First-principles data

An O atom (neighbours Zn at 2.10 Å (which has 4 O), In at 2.15 Å (5 O), In at 2.16 Å (3 O), In at 2.36 Å (6 O); 2.87 Å from the defect) at an O vacancy (charge +1; the missing O was bonded to 2 In and 1 Zn; nearest metals In at 2.0 Å, In at 2.5 Å, Zn at 2.7 Å, Ga at 3.3 Å and In at 3.6 Å) in amorphous InGaZnO4 of low density (4.75 g/cm³) was studied in r2SCAN meta-GGA (remark: not checked against measurements; a learned potential made the glass; this form is never the stable one in HSE06), where its one-third of the trace of the ¹⁷O hyperfine tensor equals -54.2 MHz, its principal ¹⁷O hyperfine coupling constant of smallest magnitude equals -40.6 MHz, its intermediate-magnitude ¹⁷O A-tensor principal component equals -40.8 MHz and its ¹⁷O hyperfine principal value (largest in magnitude) equals -81.2 MHz.
An O atom (neighbours Ga at 1.80 Å (which has 3 O), Zn at 1.87 Å (4 O), Zn at 1.94 Å (4 O); 1.63 Å from the defect) at an O vacancy (charge +1; the missing O was bonded to 1 Ga and 2 Zn; nearest metals Ga at 1.5 Å, Zn at 2.1 Å, Zn at 2.2 Å, Ga at 2.9 Å and Ga at 3.2 Å) in amorphous Ga-Zn-O with Ga:Zn = 1:1 was studied in r2SCAN meta-GGA (remark: not checked against measurements; a learned potential made the glass; this form is never the stable one in HSE06), where its one-third of the trace of the ¹⁷O hyperfine tensor equals -59.5 MHz, its principal ¹⁷O hyperfine coupling constant of smallest magnitude equals -46.6 MHz, its intermediate-magnitude ¹⁷O A-tensor principal component equals -46.9 MHz and its ¹⁷O hyperfine principal value (largest in magnitude) equals -85.1 MHz.
Within r2SCAN meta-GGA, an O atom (neighbours Zn at 1.98 Å (which has 4 O), Zn at 2.02 Å (4 O), Zn at 2.13 Å (4 O), In at 2.15 Å (6 O); 2.47 Å from the defect) at interstitial H (charge 0; as H on metal; nearest metals Zn at 1.7 Å, In at 2.1 Å, Zn at 2.4 Å, Zn at 2.9 Å and In at 3.0 Å) in amorphous In-Zn-O with In:Zn = 1:1 (remark: a learned potential made the glass; the structure isn't a minimum in HSE06; this form is never the stable one in HSE06) is found to have a one-third of the trace of the ¹⁷O hyperfine tensor of -26.3 MHz, a principal ¹⁷O hyperfine coupling constant of smallest magnitude of -6.8 MHz, an intermediate-magnitude ¹⁷O A-tensor principal component of -6.9 MHz and a ¹⁷O hyperfine principal value (largest in magnitude) of -65.3 MHz.